Computed values

Q: What does DFT (r2SCAN) give for Au3Zn8 (C2/m)?
A: The near-Fermi-level density of states (DOS, window half-width ≈ 0.4 eV) is 0.205 states/eV per atom.

Task: estimate the DFT-LDA result for the neutral hydrogen interstitial in Ag9Cu3Sn4 (Pm) (32-atom cell) (remark: doubtful: the k-mesh, or the interpolation on it, may be too coarse).
Answer: near-Fermi-level density of states (DOS, window half-width ≈ 0.4 eV) 0.282 states/eV per atom

Q: What does r²SCAN+rVV10 give for Au2AgIn2Sn (P-4m2)?
A: The near-Fermi-level density of states (DOS, window half-width ≈ 0.4 eV) is 0.342 states/eV per atom.

Task: estimate the DFT-LDA result for Ti6CuTe2 (P-62m).
Answer: near-Fermi-level density of states (DOS, window half-width ≈ 0.4 eV) 0.945 states/eV per atom

Q: What does hybrid DFT (HSE06) give for tin-site lithium in AuSnBi (P3m1) (1 in 9) (remark: doubtful)?
A: The near-Fermi-level density of states (DOS, window half-width ≈ 0.4 eV) is 0.445 states/eV per atom.

Task: estimate the BEEF-vdW result for a neutral Zn vacancy (site 3 of 3) in MgPd6Zn5 (Cmmm) (36-atom cell).
Answer: near-Fermi-level density of states (DOS, window half-width ≈ 0.4 eV) 0.242 states/eV per atom

Q: What does DFT (r2SCAN) give for manganese-site magnesium in MnZnGa2 (P4/mmm) (1 in 8)?
A: The near-Fermi-level density of states (DOS, window half-width ≈ 0.4 eV) is 0.241 states/eV per atom, the DOS spin polarization near E_F is 3.49 %, the total spin magnetic moment of the cell is 4.123 μB and the maximum spin magnetic moment on a single atom is 3.450 μB.

Q: What does DFT (r2SCAN) give for zinc-site gallium in AuCu2Zn (Pmm2) (1 in 8)?
A: The near-Fermi-level density of states (DOS, window half-width ≈ 0.4 eV) is 0.280 states/eV per atom.

Q: What does vdW-DF3-opt2 give for YPd2Al3 (P6/mmm)?
A: The near-Fermi-level density of states (DOS, window half-width ≈ 0.4 eV) is 0.423 states/eV per atom.

Task: estimate the DFT (PBEsol) result for neutral antisite zirconium on the cobalt sublattice (6-fold site) in Zr4Co7Ge6 (Im-3m) (34-atom cell).
Answer: near-Fermi-level density of states (DOS, window half-width ≈ 0.4 eV) 0.578 states/eV per atom

Task: estimate the DFT (r2SCAN) result for copper-site manganese in Zr2Cu2Si2AsP (P4mm) (1 in 8).
Answer: near-Fermi-level density of states (DOS, window half-width ≈ 0.4 eV) 0.214 states/eV per atom, DOS spin polarization near E_F -22.15 %, total spin magnetic moment of the cell 3.331 μB and maximum spin magnetic moment on a single atom 3.068 μB

Q: What does r²SCAN+D3(BJ) give for nitrogen-site oxygen (next to 6 Ti) in VTiCN (R3m) (1 in 8)?
A: The near-Fermi-level density of states (DOS, window half-width ≈ 0.4 eV) is 0.470 states/eV per atom.

Q: What does r²SCAN+SOC give for rhodium-site magnesium in Ti2Rh (I4/mmm) (1 in 9)?
A: The near-Fermi-level density of states (DOS, window half-width ≈ 0.4 eV) is 0.608 states/eV per atom.

Q: What does rev-vdW-DF2 give for La2IrPt3Ga4 (C222)?
A: The near-Fermi-level density of states (DOS, window half-width ≈ 0.4 eV) is 0.565 states/eV per atom.

Task: estimate the DFT (PBEsol) result for calcium-site hafnium (site 2 of 3) in Ca2MgAg3 (P-3m1) (1 in 12).
Answer: near-Fermi-level density of states (DOS, window half-width ≈ 0.4 eV) 0.555 states/eV per atom

Q: What does DFT (PBEsol) give for Ge substituting for Sn in Cu3Sn2Bi (P63/mmc) (1 in 12)?
A: The near-Fermi-level density of states (DOS, window half-width ≈ 0.4 eV) is 0.393 states/eV per atom.

Q: What does DFT (PBEsol) give for Ge substituting for Ga in Sc2AgGa (P4/mmm) (1 in 8)?
A: The near-Fermi-level density of states (DOS, window half-width ≈ 0.4 eV) is 0.762 states/eV per atom.

Q: What does vdW-DF3-opt2 give for Hf5N4 (R-3m)?
A: The near-Fermi-level density of states (DOS, window half-width ≈ 0.4 eV) is 0.423 states/eV per atom.

Q: What does BEEF-vdW give for neutral antisite bismuth on the gold sublattice in CaAuBi2 (P4/nmm) (32-atom cell)?
A: The near-Fermi-level density of states (DOS, window half-width ≈ 0.4 eV) is 0.522 states/eV per atom.

Task: estimate the hybrid DFT (HSE06) result for Pt substituting for Pd in LaPdGa (P-6m2) (8.33% Pt).
Answer: near-Fermi-level density of states (DOS, window half-width ≈ 0.4 eV) 0.608 states/eV per atom

Task: estimate the r²SCAN+SOC result for tantalum-site tungsten in Cr2Ta2C3 (P-1) (1 in 10).
Answer: near-Fermi-level density of states (DOS, window half-width ≈ 0.4 eV) 0.490 states/eV per atom

Q: What does vdW-DF2 give for platinum-site gold in YPtCuGa2 (P4/nmm) (1 in 6)?
A: The near-Fermi-level density of states (DOS, window half-width ≈ 0.4 eV) is 0.500 states/eV per atom.

Task: estimate the DFT (PBEsol) result for platinum-site gold (site 2 of 3) in Sc2Pt5Ge (Pbam) (10% Au).
Answer: near-Fermi-level density of states (DOS, window half-width ≈ 0.4 eV) 0.481 states/eV per atom

Q: What does SG4 give for gold-site scandium in auricupride (AuCu3) (1 in 8)?
A: The near-Fermi-level density of states (DOS, window half-width ≈ 0.4 eV) is 0.314 states/eV per atom.

Task: estimate the SOGGA result for titanium-site zirconium in Ti2Co3Ni (R-3m) (1 in 8).
Answer: near-Fermi-level density of states (DOS, window half-width ≈ 0.4 eV) 1.381 states/eV per atom, DOS spin polarization near E_F -24.38 %, total spin magnetic moment of the cell 8.184 μB and maximum spin magnetic moment on a single atom 0.923 μB

Q: What does DFT (PBEsol) give for neutral antisite tungsten on the molybdenum sublattice (6-fold site) in W5Mo5Ge6 (P1) (32-atom cell)?
A: The near-Fermi-level density of states (DOS, window half-width ≈ 0.4 eV) is 0.644 states/eV per atom.

Task: estimate the r²SCAN+D3(BJ)-ATM result for tin-site indium in Ca3PtGa3Sn2 (P31m) (1 in 6).
Answer: near-Fermi-level density of states (DOS, window half-width ≈ 0.4 eV) 0.386 states/eV per atom

Task: estimate the DFT (r2SCAN) result for Pb substituting for In (site 3 of 5) in In5N3P2 (Cm) (1 in 15).
Answer: near-Fermi-level density of states (DOS, window half-width ≈ 0.4 eV) 0.102 states/eV per atom

Task: estimate the DFT (PBEsol) result for YScSe2 (Cm).
Answer: near-Fermi-level density of states (DOS, window half-width ≈ 0.4 eV) 0.451 states/eV per atom, Voigt–Reuss–Hill shear modulus 50.72 GPa, modulus of elasticity (Hill average) 127.5 GPa, VRH Poisson's ratio 0.257, polycrystalline longitudinal sound velocity 5.244 km s⁻¹ and v_t (polycrystal) 2.998 km s⁻¹

Task: estimate the DFT (PBEsol) result for Pd6ZnBi (P4/mmm).
Answer: near-Fermi-level density of states (DOS, window half-width ≈ 0.4 eV) 0.662 states/eV per atom

Q: What does hybrid DFT (HSE06) give for zinc-site mercury in Au7Zn (Fm-3m) (1 in 4)?
A: The near-Fermi-level density of states (DOS, window half-width ≈ 0.4 eV) is 0.258 states/eV per atom.

Task: estimate the DFT (r2SCAN) result for the neutral carbon interstitial in TiTe (titanium monotelluride) (P4/nmm) (32-atom cell).
Answer: near-Fermi-level density of states (DOS, window half-width ≈ 0.4 eV) 0.699 states/eV per atom